Calculations on nitrogen incorporated on the oxygen sublattice (site 1 of 3) in Cd2Mn3O8 (C2/m, #12) (1 of 16 replaced) with r²SCAN+rVV10 (remark: not the ground state; doubtful) yield a net spin magnetisation per cell of 17 μB and a maximum local spin moment of 2.680 μB.
With DFT (PBEsol), we obtain for tantalum incorporated on the titanium sublattice in ordered Hf0.6Ti0.4C (C2/m, #12) (1 of 6 replaced) a density of states N(E) averaged over approximately EF ± 0.4 eV of 0.168 states/eV per atom.
Calculations on the Mg2Si (100) surface (P4/nmm, #129) (film thickness 8.3 Å) with HSE06 hybrid DFT yield a density of states N(E) averaged over approximately EF ± 0.2 eV of 0.142 states/eV per atom.
Calculations on silicon incorporated on the tin sublattice (site 2 of 2) in SnF3 (Fm-3m, #225) (1 of 8 replaced) with DFT (PBEsol) yield a calculated max. energy gap near EF of 2.021 eV and a calculated ε(lowest unoccupied) − ε(highest occupied) of 2.021 eV.
Calculations on tin incorporated on the silicon sublattice (next to 1 Mo, 5 Pt and 2 Si) in MoPt2Si3 (Pmc21, #26) (1 of 12 replaced) with HSE06 hybrid DFT yield a density of states N(E) averaged over approximately EF ± 0.4 eV of 0.154 states/eV per atom.
Calculations on La6Co2N (C2/m, #12) with r2SCAN meta-GGA yield a density of states N(E) averaged over approximately EF ± 0.2 eV of 0.904 states/eV per atom.
Calculations on neutral interstitial lithium in ordered Cd0.125Zn0.875S0.75Te0.25 (Cm, #8) (32-atom cell, μi = μi(pure element)) with DFT (PBEsol) yield an E_form of 0.39 eV.
Calculations on Ru2IrCo2 (R3m) with r2SCAN meta-GGA yield a density of states N(E) averaged over approximately EF ± 0.4 eV of 1.073 states/eV per atom, a spin polarisation near the Fermi level of -18.07 % and a maximum local spin moment of 2.006 μB.
With DFT (PBEsol), we obtain for a neutral nitrogen monovacancy (site 3 of 3) in TaW4N5 (P-6m2, #187) (supercell of 40 atoms) a density of states N(E) averaged over approximately EF ± 0.4 eV of 0.401 states/eV per atom.
With r2SCAN meta-GGA, we obtain for the La6P5S (010) surface (C2/m, #12) (film thickness 6.3 Å) a workfunction of 3.13 eV.
With PBEsol+U, we obtain for the SrAgCrTe3 (010) surface (P21/m, #11) (film thickness 8.4 Å) (remark: doubtful: it includes the strain energy of another functional's geometry) an E_surf of 0.56 J m⁻².
With DFT-LDA, we obtain for the (100) surface of W3Al8 (C2/m) (4.5 Å film) a workfunction of 4.24 eV.